Calculated properties

GaPt2Zr (P6_3/mmc, #194) by HSE03 -> density of states within about 0.4 eV of the Fermi energy 0.375 states/eV per atom
RhZn2Ga (P21/m) by DFT (r2SCAN) -> a-axis lattice constant 5.201 angstrom, lattice parameter b 4.136 angstrom, lattice parameter c 5.309 angstrom, ρ 8.959 g/cm3, mean nearest-neighbour (NN) spacing 2.498 angstrom, β (conventional cell) 99.97 deg
CeO4Sn (R-3m, #166), 1 + 1 superlattice by TM -> cell volume per atom 12 Å³/atom
Ir2LiSi (Fm-3m, #225) by DFT (LDA) -> density of states within about 0.4 eV of the Fermi energy 0.310 states/eV per atom, modulus of rigidity (Hill average) 142.1 GPa, Young's modulus (Voigt–Reuss–Hill average) 361.5 GPa, single-crystal elastic constant C11 484.0 GPa, single-crystal elastic constant C12 155.1 GPa, single-crystal elastic constant C44 128.8 GPa